compound & space group & case & method & cell length a [Å] & c-axis length [Å] & density [g/cm³] & mean nearest-neighbour distance [Å] & distance from gold to the closest atom in its first coordination shell [Å] & largest Au–ligand distance in the first coordination shell [Å] \\
\hline
AuPt & No. 187 & +1% uniaxial strain along [0001] & r2SCAN meta-GGA & 2.795 & 4.877 & 19.73 & 2.795 & 2.795 & 2.924 \\